First-principles data

According to r2SCAN+rVV10, tetragonal (P42/nmc) Hf0.5Zr0.5O2 with Ca on 3.12% of the cation sites and compensating vacancies on 1.56% of the O sites (clamped to the polar phase's (111) plane at +2% biaxial strain, in its own lowest orientation, one quasi-random Zr16Hf15CaO63 cell) (remark: the tetragonal cell is distorted, and is tetragonal only on average) has a mean Bader charge of Ca of 1.58 e, a mean Bader charge of Hf of 2.73 e, a mean Bader charge of Zr of 2.69 e and a mean Bader charge of O of -1.36 e.
At the r2SCAN+rVV10 level, ZrO2 + 3.12 at.% Ca (cation basis), orthorhombic Pbca, antipolar, with 1.56% of O sites empty to balance the dopant charge (coherent with the (111) plane of the polar phase at +3% biaxial strain, in its own most stable orientation, one SQS supercell (Zr31CaO63)) shows a mean Bader charge of Ca of 1.60 e, a mean Bader charge of Zr of 2.69 e and a mean Bader charge of O of -1.35 e.
According to r2SCAN+rVV10, HfO2 + 3.12 at.% Ca (cation basis), orthorhombic Pbca, antipolar, with 1.56% of O sites empty to balance the dopant charge (coherent with the (001) plane of the polar phase at -2% biaxial strain, in its own most stable orientation, one SQS supercell (Hf31CaO63)) has a mean Bader charge of Ca of 1.58 e, a mean Bader charge of Hf of 2.73 e and a mean Bader charge of O of -1.37 e.
According to r2SCAN+rVV10, Ca-substituted m-phase ZrO2 (P21/c) with a Ca cation fraction of 6.25% and a compensating O-vacancy fraction of 3.12% (coherent with the (001) plane of the polar phase at -2% biaxial strain, in its own most stable orientation, one SQS supercell (Zr30Ca2O62)) (remark: the monoclinic phase is strongly distorted) has a mean Bader charge of Ca of 1.56 e, a mean Bader charge of Zr of 2.67 e and a mean Bader charge of O of -1.34 e.